First-principles data

YSc₂H₃I₆ (Cm, No. 8) | r2SCAN meta-GGA (remark: doubtful) | effective mass of electrons 1.38 m₀
V6Fe7 (R-3m), (10-11) surface, 11.8 Å film | r2SCAN meta-GGA (remark: doubtful) | average DOS within approximately ±0.2 eV of the Fermi level 0.932 states/eV per atom | near-E_F spin polarization -7.24 % | largest on-site spin moment 3.161 Bohr magnetons